Computed values

Within HISS, oxygen vacancy in amorphous mixed In–Zn oxide, metal ratio In:Zn = 5:1 (average over sites, Fermi energy at the conduction band bottom, with respect to ½O2) (remark: a learned potential made the glass; not checked against measurements; some of its traps are shallow in r2SCAN, and may ionise in a larger cell) is found to have a formation energy at charge 0 of 3.67 eV.
Within HSE06 on r2SCAN geometries, an O atom (bonded to 1 In, 1 Ga and 1 Zn; 2.77 Å from the defect) at interstitial H (charge -1; as a hydroxyl; nearest metals Zn at 2.4 Å, In at 2.6 Å, In at 3.0 Å, Ga at 3.2 Å and Ga at 3.2 Å) in amorphous InGaZnO4 of low density (5.24 g/cm³) (remark: such values missed their lab check; a learned potential made the glass; metals trap two of the electrons, and in HSE06 such forms are almost never as stable as charge +1; includes a lasting rearrangement of the glass) is found to have a ¹⁷O QCC (C_Q) of 5.34 MHz.
Within vdW-DF2, chlorine adatom on a clean aluminum (111) surface (at an adsorbate coverage of 0.91 per square nanometre) is found to have a d_min(Cl_ads-Al_surf) of 2.20 angstrom.
the gas-phase dissociative ionization e⁻ + InBr3(NCMe) → InBr2(NCMe) + Br⁺ + 2 e⁻ (NCMe: acetonitrile) was studied in ωB97M-V//ωB97X-D3(BJ) (remark: not checked against measurements), where its E_th (thermochemical, 0 K) equals 15.08 eV.
Within RPBE on r2SCAN geometries, V on Ir's site at the top of the slip by 1/6[11-2] on (111) in Ir (space group Fm-3m) (remark: not checked against measurements) is found to have a ΔE_seg (site adjacent to the fault plane, nearest position, negative = segregation favored) of 0.094 eV and a segregation energy at the lowest-energy site near the fault (negative = bound) of -0.144 eV.
Within HSE, an In dangling bond (backed by two As and two O) near the interface of Al2O3 on In-terminated InAs(001) (1.0 Å into the InAs from interface 1, the upper cation-terminated (001) face of InAs against Al2O3, total charge 0, reaction: In• + H2 → In-H + H) (remark: one path at one site in one model; the released atom ends up bonded, not free; may include a change elsewhere in the stack; a carrier stays in the bands, so the reacting atoms have another charge; not checked against measurements) is found to have a forward reaction barrier of 1.81 eV, a reverse barrier of 0.82 eV and an energy of reaction (final minus initial state) of 0.99 eV.
Diffusion of interstitial C in Ru (space group P63/mmc, hexagonal) (least favorable direction for diffusion, contained in the (001) plane) was studied in r2SCAN+rVV10 + harmonic transition-state theory on rescaled r2SCAN geometries and vibrations (remark: the same calculation in r2SCAN missed its lab check on diffusivities), where its base-10 logarithm of the diffusivity D (m²/s) at 100 °C equals -27.7, its base-10 logarithm of the diffusivity D (m²/s) at 400 °C equals -18.1, its base-10 logarithm of the diffusivity D (m²/s) at 800 °C equals -13.6, its Arrhenius activation energy E_a of diffusion at 400 °C equals 1.60 eV and its base-10 logarithm of the Arrhenius prefactor for diffusion in m²/s at 400 °C equals -6.1.
The reaction Hf(NMe2)4 → Hf(NMe2)3* + NMe2* (with further changes of bonds; Hf(NMe2)4 = tetrakis(dimethylamido)hafnium) on hydroxylated wurtzite ZnO(0001), with 5.6 bridging OH per nm² (1.08 nm² cell, gas at 10 Pa) was studied in transition-state theory on optB88-vdW//r2SCAN+rVV10 (remark: r2SCAN+rVV10 missed its lab check on sticking probabilities; crowded by its periodic images; includes a rearrangement of the surface; other bonds change too; the polar slab has an unscreened field; the saddle may be that of another motion; with estimated vibrations), where its log10 of the net rate per site in s⁻¹ at 150 °C, for this reaction in the absence of competing ones equals 4.1, its log10 of the net rate per site in s⁻¹ at 250 °C, for this reaction in the absence of competing ones equals 4.1, its log10 of the net rate per site in s⁻¹ at 350 °C, for this reaction in the absence of competing ones equals 4.0 and its log10 of the net rate per site in s⁻¹ at 450 °C, for this reaction in the absence of competing ones equals 3.9.